DFT results

crystal; case; method; remark; BE(Hf 4f7/2) relative to E_vac of the surface prior to adsorption (single-line experimental calibration) [eV]
hydroxylated m-HfO₂(1̄11) slab with 2.3 singly coordinated and 2.3 bridge-bonded OH groups per nm² of surface; "surface Hf atom (bonded to 6 O, and to N of the adsorbate; 1.5 Å below the adsorbate-free surface's top heavy atom; one of 2 alike) beside intact adsorbed Mo(NtBu)2(NMe2)2, surface coverage 0.57 nm⁻²"; r2SCAN ΔSCF on r2SCAN+rVV10 geometries; "its lab check passed, but had no case like this; its calibration, in a metal, may not carry over; less sure for a transition metal in a compound"; 21.26